monoclinic HfO₂ (space group P2₁/c, No. 14), Pd atom occupying a Hf lattice site (Pd_Hf), charge -3, spin 1/2, about C1 symmetry, nucleus: O with 3 Hf at 2.05 to 2.17 Å and 1 Pd at 2.12 Å, 2.12 Å from the atom with the most spin / DD-PBE0 on HSE06 geometries / ¹⁷O A_iso -34.2 MHz / ¹⁷O anisotropic hfi parameter (A∥ − a)/2 -5.98 MHz / ¹⁷O NQCC -0.90 MHz / ∫(ρ↑ − ρ↓) dV over the atom's Voronoi cell 0.036 electrons